We ran r2SCAN+rVV10 on TaF5/m-HfO2(-111) (clean surface) (non-dissociative adsorption, θ = 0.76 nm⁻²) (remark: at best metastable, as a reacted form is lower in r2SCAN+rVV10) and found that its shortest adsorbate–surface F–Hf distance is 2.15 angstrom, its shortest adsorbate–surface Ta–O distance is 1.90 angstrom and its largest adsorption-induced change in Ta-F bond length is 0.230 angstrom.